Hf2WAl2Ga (space group C2/m) | LDA (remark: doubtful: it includes the strain energy of another functional's geometry) | formation energy referenced to the R3̄m phases of Hf₂WAl₃ and Hf₂WGa₃: -6.657 meV/atom